Crystal  Case  Theory  Remark  ΔE‡ relative to the adsorbed reactants [eV]  Energy of the transition state with respect to the infinitely separated reactants [eV]  Reverse activation energy relative to the adsorbed products [eV]  Effective activation barrier E_eff (maximum height of any state above any preceding state, desorption included) [eV]
α-cristobalite SiO2(101) with 4.9 single silanols per nm²  reaction O-H* + Al2Me6 → O-Al2Me5* + CH4 (first ligand exchange), 1.63 nm² cell  rev-vdW-DF2//r2SCAN+rVV10  r2SCAN+rVV10 missed its lab check on barriers  0.53  -0.05  2.42  0.53